DFT results

amorphous InGaZnO4, O atom (neighbours Zn at 1.96 Å (which has 5 O), In at 2.12 Å (4 O), In at 2.16 Å (5 O), In at 2.36 Å (7 O); 3.14 Å from the defect) at an O vacancy holding one H (charge 0; as H on metal; the missing O was bonded to 2 In and 1 Zn; nearest metals In at 2.0 Å, In at 2.0 Å, Zn at 2.2 Å, Ga at 2.9 Å and Ga at 3.0 Å) by r²SCAN (remark: a learned potential made the glass; it may ionize in a larger cell; this form is never the stable one in HSE06) → atomic s spin population ρ$_{s}$ in the PAW sphere 0.008 electrons, p contribution to the atom's net spin in its projector augmented-wave (PAW) sphere 0.060 electrons